gamma′-AlCu3 | RPBE//rev-vdW-DF2 | heat of formation: -0.2 eV/atom [measured: AlCu3 (phase not stated): formation enthalpy = -16.8 kcal/mol, or -0.182 eV/atom (298 K)]
the reaction Al(CH3CH(CH2)CH3)F2* → Al(CH3CH(CH2)CH3)F* + F* on Al-terminated Al3Ta(110) | RPBE//rev-vdW-DF2 (remark: this method puts whole depositions too far uphill) | surface reaction energy ΔE, each adsorbate in its own cell: 0.66 eV
decomposition of chemisorbed or physisorbed CH3C(CH)NCCHN to surface-bound CH3C(C)NCCHN and H on Al/Co-terminated CoAl(110) | rev-vdW-DF2 (remark: this method missed its lab check) | Ea from the adsorbed reactant: 0.32 eV
F-doped amorphous Ga-Zn-O (one F_O, Ga:Zn = 2:1), at an O site originally bonded to Ga at 1.83 Å, Ga at 1.94 Å, Zn at 2.09 Å | r²SCAN (remark: a learned potential made the glass; not checked against measurements; one site in one model) | (+/-) transition level below the conduction band: -0.73 eV
the gas-phase dissociative ionization e⁻ + InMe(AsH3) → InMe⁺ + AsH3 + 2 e⁻ | CCSD(T)//ωB97X-D3(BJ) (remark: not checked against measurements) | thermochemical threshold Eth(0 K): 7.52 eV
Cl-doped amorphous Ga-Zn-O (one Cl_O, Ga:Zn = 1:1), at an O site originally bonded to Ga at 1.84 Å, Ga at 1.89 Å, Zn at 1.91 Å | HSE06 (relaxed in HSE06) (remark: a learned potential made the glass; not checked against measurements; one site in one model; includes a lasting rearrangement of the glass) | (+/-) transition level below the conduction band: 0.10 eV
gaseous SiMe(OMe)2, name: dimethoxo(methyl)silicon | ωB97X-D3(BJ) | silicon–carbon distance (centre to ligand): 1.863 angstrom | silicon–oxygen distance (centre to ligand): 1.652 angstrom | bond angle ∠(C–Si–O): 106 deg | bond angle ∠(O–Si–O): 113 deg
Mo(110) with 3.6 Cl per nm² on its terrace, etch step *MoOCl2 + *Cl → MoOCl3(g) (the Mo is an adatom, and takes Cl from the terrace), 1.12 nm² cell | r²SCAN+rVV10 (remark: not checked against measurements; the open-shell product is less sure) | net reaction energy after product desorption: 6.13 eV